Computed values

Vacancy-mediated Au diffusion in hexagonal palladium silicide (P-62m, #189) (on Pd's site, paired with a vacancy of Pd) was studied in PBEsol on r2SCAN geometries (remark: not checked against measurements), where its solute–vacancy binding energy (positive = attractive) equals 0.04 eV.
Within optB86b-vdW on r2SCAN geometries, vacancy-mediated Os diffusion in cubic ruthenium aluminide (Pm-3m, #221) (on Ru's site, paired with a vacancy of Ru) (remark: not checked against measurements) is found to have a solute–vacancy binding energy (positive = attractive) of 0.00 eV.
Vacancy-mediated vanadium diffusion in hexagonal titanium diboride (P6/mmm, #191) (on Ti's site, paired with a vacancy of Ti) was studied in optB86b-vdW on r2SCAN geometries (remark: not checked against measurements; may not be converged with the cell's size), where its solute–vacancy binding energy (positive = attractive) equals 0.25 eV.
Within RPBE on r2SCAN geometries, vacancy-mediated Rh diffusion in trigonal tungsten semicarbide (P-31m, #162) (on W's site, paired with a vacancy of W) (remark: not checked against measurements) is found to have a solute–vacancy binding energy (positive = attractive) of 0.36 eV.